Calculations on MnRu$_{3}$Si$_{4}$Y$_{2}$ (space group C222, #21) with r2SCAN yield a mass density of 6.527 g cm⁻³, an average nearest-neighbor distance of 2.513 Å, a lattice parameter a of 5.778 Å, a unit-cell edge length b of 9.883 Å, a c of 5.777 Å and a mean nearest-neighbour (NN) distance of manganese for a coordination number of 4 of 2.422 Å.